Calculated properties

RuFeSi in Cmcm, Co substituting for Fe, 25% Co
functional: DFT (PBEsol)
lattice parameter along the a axis: 3.786 Å
b: 8.151 Å
lattice parameter c: 4.649 Å
average of the 12 shortest interatomic distances from the doping site: 2.553 Å
ΔV_atom/V_atom: -0.373 %

monoclinic Ga2ZnLa2 in No. 12, neutral Ga vacancy (V_Ga) (9-fold site), 30 atoms per supercell, pure elements as reference
functional: r2SCAN meta-GGA
formation energy: 2.19 eV

orthorhombic NiTaP in No. 62, (010)-oriented surface, 3.6 Å slab
functional: TM
electron work function: 4.59 eV

orthorhombic WTa5 in No. 65, (010)-oriented surface, 6.9 Å slab
functional: r2SCAN meta-GGA
calculated Eg: 0.00 eV

Al5Cu, film, in (110) orientation,, approx. thickness: 9 Å, orientation: {111} (parent cubic basis)
functional: r2SCAN meta-GGA
remark: doubtful
density of states within about 0.2 eV of the Fermi energy: 0.436 states/eV per atom

orthorhombic AlHf3N in No. 63
functional: HISS
calculated Eg: 0.00 eV

tetragonal RhMo in No. 123, (110)-oriented surface, 11.5 Å slab
functional: MS0
calculated Eg: 0.00 eV
lab value: bulk RhMo (phase not stated): band gap 0 eV (a metal, no gap)

orthorhombic Sn4AgRu in No. 69, neutral Ag antisite on the Sn site (Ag_Sn) (site 1 of 2), 24 atoms per supercell, pure elements as reference
functional: vdW-DF2
remark: doubtful: it includes the strain energy of another functional's geometry
formation energy: -0.07 eV

tetragonal AuIr2Ti2 in No. 127, neutral Au antisite on the Ir site (Au_Ir), cell size N_atoms = 30
functional: r2SCAN meta-GGA
average displacement of first-nearest-neighbor atoms away from the defect site: 0.050 Å
largest atomic shift in the host crystal: 0.122 Å

hexagonal V4GeSiN2 in No. 187, (11-20)-oriented surface, 4.4 Å slab
functional: r2SCAN+D3(BJ)-ATM+SOC
remark: doubtful: it includes the strain energy of another functional's geometry
surface energy σ: 2.22 J m⁻²

trigonal ZnCdMgSe3 in No. 156, Ga incorporated on the Zn sublattice (Ga_Zn) (site 2 of 2), on 1 of 6 sublattice sites
functional: DFT (PBEsol)
calculated maximum bandgap in the neighbourhood of the Fermi energy: 0.677 eV
calculated E_gap (HOMO-LUMO): 0.000 eV

Ga4Al3P4As3 in Imm2, neutral As-on-Al antisite (site 1 of 3), 28-atom cell, from the pure elements
functional: DFT-LDA
remark: doubtful: it includes the strain energy of another functional's geometry
formation energy: 2.65 eV

orthorhombic CuIr4Ca2Ge3 in No. 21
functional: mBEEF
density of states within about 0.4 eV of the Fermi energy: 0.377 states/eV per atom

monoclinic AlY2N3 in No. 12
functional: r2SCAN meta-GGA
incompressibility: 154 GPa

tetragonal AlNaSe2 in No. 122
functional: DFT (PBEsol)
lowest ω_opt(Γ) (< 0 if imaginary): 55.58 1/cm

tetragonal Zn4Rh2Y in No. 136, (100)-oriented surface, 3.7 Å slab
functional: r2SCAN+SOC
calculated Eg: 0.00 eV

orthorhombic Pt5Rh2Ag2 in No. 44
functional: r2SCAN meta-GGA
formation enthalpy: 0.09 eV/atom

orthorhombic B3P2N in No. 63
functional: GFN1-xTB (tight binding)
ω_max(Γ) of the simulation cell: 1104 1/cm

monoclinic In4Y2O9 in No. 8
functional: r2SCAN+rVV10
remark: doubtful: it includes the strain energy of another functional's geometry
formation enthalpy: -2.56 eV/atom

Sn3Ge2 in Cm, Si substituting for Ge (next to 4 Ge and 4 Sn), 25% Si
functional: DFT-LDA
density of states within about 0.4 eV of the Fermi energy: 0.451 states/eV per atom

tetragonal CuSr2Ba2 in No. 123, neutral Cu interstitial (Cu_i), 30 atoms per supercell, pure elements as reference
functional: r2SCAN meta-GGA
formation energy: 0.25 eV

CuZn3Ga in Cmcm, (100) surface, 8.6 Å film
functional: MS1
electron work function: 4.56 eV

orthorhombic NaC in No. 71, (010)-oriented surface, 13.5 Å slab
functional: r2SCAN+D3(BJ)
electron affinity (EA): 2.05 eV

rhombohedral KPF6 in No. 148, (11-20)-oriented surface, 3.7 Å slab
functional: DFT (PBEsol)
electron affinity (EA): 1.62 eV